Simulation summary

Within LDA (VWN), FeNbPt2 (P4/mmm, tetragonal) is found to have a magnetic moment of 0.24 μB per atom.
Within WC, FeSn2 (I4/mcm) (remark: not the ground state) is found to have a magnetic moment of 0.53 μB per atom.
CoFeRhSi (F-43m, cubic) (uniaxial ε_[001] = +2%, ε⊥ = 0) was studied in DFT-r2SCAN, where its magnetic moment equals 1.41 μB per atom.
Within M06-SX, HgMn3Se3Te (P3m1) (remark: not the ground state) is found to have a magnetic moment of 1.88 μB per atom.
Co2FePd5 (I4/mmm, tetragonal) was studied in PBEsol+SOC, where its magnetic moment equals 1.09 μB per atom.
Within PBEsol+SOC, S6Te2V3W (P3m1, trigonal) is found to have a magnetic moment of 0.20 μB per atom.
VZr2Se6 (P-31m) was studied in HSE12s (remark: doubtful: the run may have ended in a false, metastable or unconverged electronic or spin state), where its magnetic moment equals 0.18 μB per atom.
FeGeK2Te4 (I-42m, tetragonal) (-0.5% axial strain in the [001] direction) was studied in M06-SX, where its magnetic moment equals 0.50 μB per atom.
Within DFT-PBEsol, Al2Cu3Ti (P4/mmm, tetragonal) is found to have a magnetic moment of 0.12 μB per atom.
CaMn2P2 (I4/mmm) was studied in DFT-PBEsol, where its magnetic moment equals 0.40 μB per atom.
Within DFT-HSE06, HgTi (Pmma, orthorhombic) is found to have a magnetic moment of 0.73 μB per atom.
Co8Pd (I4/mmm, tetragonal) (+3% (001) biaxial strain) was studied in DFT-PBEsol, where its magnetic moment equals 1.52 μB per atom.
Br3IO2V2 (P1, triclinic) was studied in r²SCAN+rVV10, where its magnetic moment equals 0.25 μB per atom.
Within LDA (VWN), Fe3Al2Ge (P-3m1) (on the lattice of Fe3Al2Si) is found to have a magnetic moment of 0.11 μB per atom.
Cs2F5Mo (P4/mmm, tetragonal) was studied in HISS (remark: not the ground state), where its magnetic moment equals 0.38 μB per atom.
Within MS-B86bl, D019 Fe3Ga (P63/mmc) (+1.6% biaxial strain in the (10-10) plane, other dimensions held) is found to have a magnetic moment of 1.79 μB per atom.
Within DFT-HSE06, MnIrBr6 (R-3) is found to have a magnetic moment of 0.12 μB per atom.
Within SOGGA, CrGaMn2 (Fm-3m, cubic) (+2.4% (001) biaxial strain) (remark: doubtful) is found to have a magnetic moment of 0.25 μB per atom.
AlNiP (P6_3/mmc, hexagonal) (in the MgNiP lattice) was studied in BLYP, where its magnetic moment equals 0.00 μB per atom.
CaI6MgV (P312, trigonal) was studied in DSH, where its magnetic moment equals 0.33 μB per atom.
Within DFT-r2SCAN, FeS4Ti4 (I4/m, tetragonal) is found to have a magnetic moment of 0.21 μB per atom.
Within DFT-PBEsol, NiPRh (F-43m, cubic) (in the CuNiP lattice) is found to have a magnetic moment of 0.00 μB per atom.
CaFe2O3 (Immm, orthorhombic) was studied in DFT-r2SCAN, where its magnetic moment equals 1.33 μB per atom.
TiCrNiAl (F-43m) (-2.4% uniaxial strain along [001]) was studied in WC, where its magnetic moment equals 0.37 μB per atom.
CoMn (Pm-3m, cubic) was studied in DFT (LDA), where its magnetic moment equals 1.99 μB per atom.
Within HSEsol, antiperovskite CCo3Mg is found to have a magnetic moment of 0.85 μB per atom.
L10 NiPd (P4/mmm, tetragonal) was studied in r²SCAN+SOC, where its magnetic moment equals 0.60 μB per atom.
Rh2MnAl (P4/mmm) was studied in DFT-PBEsol, where its magnetic moment equals 1.00 μB per atom.
Co2GdGe2 (I4/mmm, tetragonal) was studied in DFT-r2SCAN (remark: not the ground state), where its magnetic moment equals 1.47 μB per atom.
As measured, NiPt (disordered, Fm-3m) has a saturation moment per atom of 0.25 μB (disordered, vibrating sample magnetometer). Within DFT (LDA), NiPt (R-3m, rhombohedral) is found to have a magnetic moment of 0.43 μB per atom.
As2Gd6PSb3 (C2/m, monoclinic) was studied in DFT-PBEsol, where its magnetic moment equals 3.49 μB per atom.
CoMn3Sn8 (P422, tetragonal) was studied in BEEF-vdW, where its magnetic moment equals 0.20 μB per atom.